Simulation summary

[r2SCAN+U] K6CuSi2O8 (P-1): mean Bader effective charge QB of K = 0.85 e, mean Bader effective charge QB of Cu = 1.04 e, mean Bader effective charge QB of Si = 3.27 e, mean Bader effective charge QB of O = -1.58 e
[DFT-r2SCAN] Ca2Au3Ga (Fmmm): mean Bader effective charge QB of Ca = 1.44 e, mean Bader effective charge QB of Au = -0.99 e, mean Bader effective charge QB of Ga = 0.07 e
[DFT-r2SCAN] ScHfZn3 (Cmcm): mean Bader effective charge QB of Sc = 1.53 e, mean Bader effective charge QB of Hf = 0.98 e, mean Bader effective charge QB of Zn = -0.84 e
[DFT-r2SCAN] Y3Pd3Al8 (C2/m): mean Bader effective charge QB of Y = 1.59 e, mean Bader effective charge QB of Pd = -2.79 e, mean Bader effective charge QB of Al = 0.45 e